Computed values

Pt<sub>3</sub>In<sub>0.25</sub>Mn<sub>0.75</sub> in Pm-3m, disordered solid solution / r²SCAN / mean nearest neighbour distances (Pt–In): 2.82 Å / mean nearest neighbour distances (Pt–Mn): 2.77 Å
Sc<sub>2</sub>S<sub>1.1</sub>Se<sub>1.9</sub> in Fddd, disordered solid solution / r²SCAN / mean nearest neighbour distances (Sc–S): 2.60 Å / mean nearest neighbour distances (Sc–Se): 2.70 Å
Cu<sub>2</sub>Zn<sub>0.25</sub>Mg<sub>0.75</sub>SiS<sub>4</sub> in Pmn2<sub>1</sub>, disordered solid solution / r²SCAN / mean nearest neighbour distances (Zn–S): 2.36 Å / mean nearest neighbour distances (Mg–S): 2.46 Å
Y<sub>0.967</sub>Ni<sub>0.033</sub>N in Fm-3m, disordered solid solution / r²SCAN / mean nearest neighbour distances (Y–N): 2.44 Å / mean nearest neighbour distances (Ni–N): 2.47 Å